Task: estimate the SCAN result for Mo at the Mg position in Mg2SiO4 in Fd-3m, #227 (substitution level 1/16) (remark: doubtful: it includes the strain energy of another functional's geometry).
Answer: substitution energy E_sub 5.32 eV

Task: estimate the r²SCAN result for TiNb2Si5Ge in C2, #5.
Answer: B0 168 GPa

Q: What does r²SCAN give for a neutral Ir vacancy (14-fold site) in Mg2Ir5AlB2 in P4/mbm, #127 (supercell size: 40 atoms)?
A: The maximum displacement of a host atom from its unrelaxed position is 0.102 Å.

Task: estimate the PBEsol result for the (100) surface of MgHf2Ni2 in P4/mbm (7.2 Å film).
Answer: surface energy σ 2.09 J/m^2

Task: estimate the HSEsol result for ZrTi4VN6 in P1.
Answer: D(E) averaged from about 0.4 eV below to about 0.4 eV above EF 0.309 states/eV per atom

Q: What does HSE06 give for a (010)-oriented IrRh2In3 surface in Cmmm, #65 (d_slab = 19.7 Å)?
A: The D(E) averaged from about 0.2 eV below to about 0.2 eV above EF is 0.329 states/eV per atom.

Task: estimate the r²SCAN result for Co2Ni4Cu3Pt in C2.
Answer: mean atomic volume 11.4 Å³ per atom

Q: What does r²SCAN give for a (11-20)-oriented SmTlS2 surface in R-3m, #166 (d_slab = 4.1 Å)?
A: The E_vac − E_VBM is 5.05 eV.